DFT results

According to PET-OMAD-S (machine-learned potential), Ba3PtPd8 (space group R-3m) has an atomic volume of 20 Å3/atom.

According to r2SCAN, monoclinic AlCd2AgSe4 (space group Cm, No. 8) has an average of the 4 shortest interatomic distances from the Al site of 2.451 Å.

According to r2SCAN, Ta3B2 (space group P4/mbm) (+0.5% uniaxial strain along [100]) has an atomic volume of 13 Å3/atom.

At the PET-OMat-S (machine-learned potential) level, rhombohedral Co9ZrHf2 (space group R-3m, No. 166) shows a bulk elastic modulus of 164 GPa.

According to r2SCAN, LiNi2 (space group Pnma) (on the lattice of MgNi2) has an average nearest-neighbor distance of 2.467 Å and an average of the 12 shortest interatomic distances from the Li site of 2.620 Å.

According to r2SCAN, hexagonal Al2CaAs2 (space group P63/mmc, No. 194) (cell parameters taken from CaTl2As2) has an average nearest-neighbor distance of 2.796 Å and an average of the 4 shortest interatomic distances from the Al site of 2.693 Å.

At the LDA level, orthorhombic Sn5CdFe (space group Ama2, No. 40) (remark: doubtful: it includes the strain energy of another functional's geometry) shows an E_f of 0.1 eV atom⁻¹.

At the r2SCAN level, tetragonal CdPt6Sc (space group P4/mmm, No. 123) (cell parameters taken from ScPt6Zn) shows a c33 of 355.3 GPa, a c44 of 126.2 GPa, a Poisson's ratio (Voigt–Reuss–Hill average) of 0.336, a polycrystalline longitudinal elastic wave velocity v_l of 4.666 km s⁻¹, an isotropic aggregate V_S of 2.318 km s⁻¹ and a Debye temperature Θ_D from the average sound velocity of 312.3 K.